According to r2SCAN+U, GaRhV₂O₈ [C2/m] has a net moment of 0.0 μB/atom. At the DFT (r2SCAN) level, Cu₃S₄ [P6₃/m] shows a net moment of 0.0 μB/atom. At the DFT (r2SCAN) level, Sn3I4Br2 [Fdd2] shows a net moment of 0.0 μB/atom. According to r2SCAN+rVV10, lead hafnate (PbHfO₃) [R3c] has a net moment of 0.0 μB/atom. According to DFT (r2SCAN), W₈Mo₂N₁₁ [Cmmm] has a net moment of 0.0 μB/atom. According to hybrid DFT (HSE06), Ge₁₅Si₂ [F4̄3m] has a net moment of 0.0 μB/atom. At the r2SCAN+rVV10 level, Sc6O5F8 [Cm] shows a net moment of 0.0 μB/atom. At the DFT (r2SCAN) level, MgScBO₄ [Pnma] shows a net moment of 0.0 μB/atom. According to DFT (r2SCAN), NdCo₄B [P6/mmm] (remark: 4f moments left out; the magnetic order is undecided) has a net moment of 0.7 μB/atom. Experimentally, NdCo4B (P6/mmm) has a saturation moment per atom of 0.967 μB. At the DFT (r2SCAN) level, Tm₄RuPt₁₁ [P4/m] (remark: 4f moments left out) shows a net moment of 0.0 μB/atom. According to hybrid DFT (HSE06), Sr₃GeO [P6₃/mmc] has a net moment of 0.0 μB/atom. According to DFT (r2SCAN), LuB₃C₃ [P6₃/mcm] has a net moment of 0.0 μB/atom.